amorphous ZnSnO3, reaction Sn-O + H2 → Sn-H + H-O of one molecule with one Sn-O bond, at one 2 Å bond picked as typical, with the attacked Sn bonded to 5 O, and the leaving O to 2 Sn and 1 Zn at angles of 126° and 132° to the bond, with the molecule beside it, before it reacts by r2SCAN+rVV10 (remark: a learned potential made the glass) => distance between the attacked Sn and the leaving O 2.00 Å, interatomic distance from the attacked Sn center to the attacking H of the reacting molecule 2.78 Å, distance d(H–H) between the molecule's attacking atom and the atom being transferred 0.75 Å, leaving O–transferred H separation 2.31 Å